Simulation summary

DFT-r2SCAN predicts that O1 S1 Si1 (space group P2₁2₁2₁) has a volume per atom of 17.8 A^3/atom.
DFT-r2SCAN gives F6 Gd1 Sc1 (space group Fm3̄m) a volume per atom of 19.0 A^3/atom.
DFT-r2SCAN predicts that Al4 Pt1 Rh2 Ru1 (space group P4/mmm) has a volume per atom of 13.4 A^3/atom.
r²SCAN+D4 predicts that chlorine azide (space group Cmc2₁) has a volume per atom of 18.9 A^3/atom.
DFT (LDA) gives C2 Gd1 Mo1 (space group P6₃/mmc) a volume per atom of 12.6 A^3/atom.
DFT-PBE gives titanium monohydride (space group Fm3̄m) a volume per atom of 10.1 A^3/atom.
r²SCAN+U predicts that Mn4Al5Cr3O16 (space group P2) has a volume per atom of 10.2 A^3/atom.
r²SCAN+U predicts that Fe2 Hg1 Nb1 O6 (space group Immm) has a volume per atom of 19.0 A^3/atom.